crystal  symmetry  system  functional  remark  result
clean rutile TiO2 (110) surface  -  ordered monolayer of the carboxylic acid C3H6O2 (R-COOH → RCOO* + H*, R = ethyl, H* on a surface anion), 2.61 molecules per nm², 1 per cell  rev-vdW-DF2  not checked against measurements; sensitive to the slab's thickness  per-molecule reaction energy ΔEr (from the uncoated surface and gaseous reactant, ΔEr < 0 favorable) -1.83 eV; areal reaction energy ΔE/A (uncoated surface and gas as reference, ΔE < 0 favorable) -4.8 eV/nm²
amorphous HfO2 bearing 6.7 OH groups per square nanometer  -  N atom (in C6H16HfN2; bonded to 2 C and Hf; one of 2 alike) of the adsorbed product of the step O-H* + O-Hf(NEtMe)3* → (O)2Hf(NEtMe)2* + HNEtMe (earlier: Hf(NEtMe)4 binds at O-H and loses NEtMe as HNEtMe), coverage 0.84 per nm²  r2SCAN+rVV10  one small patch, and a learned potential made the glass; the product may have lower forms  shortest N–C bond length 1.44 Å; maximum bond distance r_max(N–C) 1.46 Å; r(N-Hf) 2.05 Å; Δz above the uppermost heavy atom of the adsorbate-free surface 1.5 Å
CH3OH on the Al-terminated (110) surface of D0₂₃ ZrAl3  -  -  detailed balance with unit sticking on r2SCAN+rVV10//rev-vdW-DF2  the same calculation in rev-vdW-DF2 missed its lab check on binding energies  log₁₀ of the desorption rate coefficient in s⁻¹ at 200 °C 7.5; log₁₀ of the desorption rate coefficient in s⁻¹ at 300 °C 8.9; log₁₀ of the desorption rate coefficient in s⁻¹ at 400 °C 9.9
bare Si0.5Ge0.5(100), with buckled dimers (p(2×2))  -  one impact of a neutral 50 eV Ar atom, incident at 55° from the normal, on a line that passes 0.66 Å from Si 3.0 Å below the top and 1.91 Å from Si 1.8 Å below the top, slab at 0 K, at the moment of the greatest force on the projectile  r2SCAN  not checked against measurements; one trajectory, not a mean  relative potential energy (reference: substrate at rest, projectile far from the surface) 17.23 eV
formation of [Cr(C2O4)2(H2O)2]⁻ from [Cr(C2O4)(H2O)4]⁺ and C2O4²⁻ in aqueous solution with release of 2 H2O  -  ligand, in any protonation state: oxalate  ωB97M-V/SMD//B3LYP-D4 with 12 explicit outer waters  this method missed its lab check; the method's mean absolute error on like measurements is 2.5 log units  base-10 logarithm of the binding constant K at 25 °C 10.5; ΔG° of reaction at 25 °C -59.7 kJ/mol
rearranged form of amorphous Si3N4 with NH2 and NH, then modified (added HCl: 3.4 per nm²)  -  recoil ejection of NH3 from the surface, kick along the outward normal to the group NH3 as a whole, which has 1 N-Si bond to the surface and whose N lies 2.00 Å below the highest atom, 1.16 nm² cell at 0 K  r2SCAN  a learned potential made the glass; on a coarse k-mesh that may miss the band edges  calculated band-gap energy of the slab before the impulse is applied 4.45 eV
Al3Sc  Pm-3m  L12 structure, under a constant hydrostatic pressure of 8 GPa, in tension along [111], other stresses relaxed, stress and strain counted from the hydrostatic state  r2SCAN  -  ΔH at tensile strain ε = 1% 1.2 meV/atom; ΔH at tensile strain ε = 2.5% 7.4 meV/atom; ΔH at tensile strain ε = 5% 27.9 meV/atom; ΔH at tensile strain ε = 7.5% 58.9 meV/atom; ΔH at tensile strain ε = 10% 98.6 meV/atom; ΔH at tensile strain ε = 12.5% 145.5 meV/atom
Cl segregant at the Σ11 (113)[1-10] STGB in fcc Ag  -  one solute atom per 0.70 nm²  PBEsol  only its sign in r2SCAN was checked against measurements  Rice-Wang embrittlement energy per solute atom, signed negative for embrittlers and positive for cohesion enhancers, solute not redistributed after cleavage -1.75 eV